Within transition-state theory on r²SCAN+rVV10 (no better than guessing on published processes), the initial uptake of bis(ethylcyclopentadienyl)ruthenium after the inhibitor acetylacetone (enol) (100 Pa; a full layer wherever it stays) on bare Ru(0001) vs. a-Ta2O5 (4.7 OH/nm²) (precursor partial pressure 10 Pa) (remark: this method missed its lab check on sticking probabilities; first steps on ideal surfaces, not a film's selectivity; one patch of a glass that a learned potential made; the slab has a lower form; this approach missed its lab check on selectivity; uptake on Ru(0001) is rough) is found to have a log10[uptake rate on Ru(0001) / uptake rate on Ta2O5] at 150 °C of 16.1.